Computed values

NH3 adsorbed on Rh(111); rev-vdW-DF2; zero-point energy change on adsorption 0.11 eV; net Bader charge on the adsorbate 0.19 e; work function change on adsorption (one adsorbate per 1.01 nm²) -0.94 eV; highest harmonic wavenumber of the adsorbate 3432 cm-1
Al/Ni-terminated NiAl(110) with adsorbed AlClF2; rev-vdW-DF2; zero-point energy change on adsorption 0.02 eV; net Bader charge on the adsorbate -0.41 e; work function change on adsorption (one adsorbate per 0.94 nm²) 0.56 eV; highest harmonic wavenumber of the adsorbate 581 cm-1
SiBr2 adsorbed on the Si-terminated Mo3Si(110) surface; rev-vdW-DF2 (remark: some starts fell apart, so it may be short-lived); zero-point energy change on adsorption 0.04 eV; net Bader charge on the adsorbate -0.28 e; work function change on adsorption (one adsorbate per 1.35 nm²) 0.19 eV; highest harmonic wavenumber of the adsorbate 449 cm-1
H2* on Ru(0001); rev-vdW-DF2; zero-point energy change on adsorption 0.08 eV; net Bader charge on the adsorbate -0.05 e; work function change on adsorption (one adsorbate per 1.02 nm²) -0.19 eV; highest harmonic wavenumber of the adsorbate 2277 cm-1
HBr/t-MoSi2(112) (Si-terminated); rev-vdW-DF2; zero-point energy change on adsorption 0.02 eV; net Bader charge on the adsorbate -0.09 e; work function change on adsorption (one adsorbate per 1.24 nm²) 0.25 eV; highest harmonic wavenumber of the adsorbate 2099 cm-1
Al(Me-amd)(CH3)2 adsorbed on Al/Co-terminated CoAl(110), Me-amd: N,N'-dimethylacetamidinate; rev-vdW-DF2 (remark: a bond is so stretched that an adsorbate may be little more than its pieces); zero-point energy change on adsorption -0.01 eV; net Bader charge on the adsorbate 0.01 e; work function change on adsorption (one adsorbate per 0.91 nm²) -1.44 eV; highest harmonic wavenumber of the adsorbate 3059 cm-1
Cl* on Ni/Si-terminated NiSi(111); rev-vdW-DF2; zero-point energy change on adsorption 0.03 eV; net Bader charge on the adsorbate -0.73 e; work function change on adsorption (one adsorbate per 1.16 nm²) 0.16 eV; highest harmonic wavenumber of the adsorbate 321 cm-1
HF adsorbed at the Ni-terminated (100) face of δ-Ni2Si, with axes b < a < c; rev-vdW-DF2; zero-point energy change on adsorption 0.03 eV; net Bader charge on the adsorbate -0.06 e; work function change on adsorption (one adsorbate per 1.05 nm²) 0.12 eV; highest harmonic wavenumber of the adsorbate 3400 cm-1
HCHO/t-WSi2(112) (Si-terminated); rev-vdW-DF2; zero-point energy change on adsorption 0.11 eV; net Bader charge on the adsorbate -1.39 e; work function change on adsorption (one adsorbate per 1.24 nm²) -0.17 eV; highest harmonic wavenumber of the adsorbate 2995 cm-1
Ir(CH2CHCH2)3* on Ir(111); rev-vdW-DF2; zero-point energy change on adsorption -0.06 eV; net Bader charge on the adsorbate 0.18 e; work function change on adsorption (one adsorbate per 1.61 nm²) -1.54 eV; highest harmonic wavenumber of the adsorbate 3108 cm-1
Al(CH3)BrCl adsorbed on the Al-terminated Al3Ti(110) surface; rev-vdW-DF2; zero-point energy change on adsorption 0 eV; net Bader charge on the adsorbate -1.06 e; work function change on adsorption (one adsorbate per 1.4 nm²) 0.35 eV; highest harmonic wavenumber of the adsorbate 3003 cm-1
N2H4 adsorbed on Mo(110); rev-vdW-DF2; zero-point energy change on adsorption 0.07 eV; net Bader charge on the adsorbate 0.03 e; work function change on adsorption (one adsorbate per 1.12 nm²) -1.08 eV; highest harmonic wavenumber of the adsorbate 3338 cm-1
surface-bound CHCCHCCF2 on aluminum-terminated θ-CuAl2(001); rev-vdW-DF2; zero-point energy change on adsorption 0.04 eV; net Bader charge on the adsorbate -2.76 e; work function change on adsorption (one adsorbate per 1.46 nm²) 0.36 eV; highest harmonic wavenumber of the adsorbate 2946 cm-1
Al(N(CH3)2)2(acac) adsorbed on Al-terminated RuAl(100), acac: acetylacetonate; rev-vdW-DF2; zero-point energy change on adsorption 0.01 eV; net Bader charge on the adsorbate -1.88 e; work function change on adsorption (one adsorbate per 1.61 nm²) -0.23 eV; highest harmonic wavenumber of the adsorbate 3048 cm-1
adsorbed SiH2Cl2 on the Si-terminated (011) facet of IrSi (axes chosen so that b < a < c); rev-vdW-DF2 (remark: some starts fell apart, so it may be short-lived); zero-point energy change on adsorption -0.01 eV; net Bader charge on the adsorbate 0.00 e; work function change on adsorption (one adsorbate per 1.57 nm²) -0.19 eV; highest harmonic wavenumber of the adsorbate 2193 cm-1
NO on the silicon-terminated (021) surface of C49-phase TiSi2 (lattice parameters a < c < b); rev-vdW-DF2 (remark: the surface itself rearranges); zero-point energy change on adsorption 0.05 eV; net Bader charge on the adsorbate -2.10 e; work function change on adsorption (one adsorbate per 1.36 nm²) -0.09 eV; highest harmonic wavenumber of the adsorbate 648 cm-1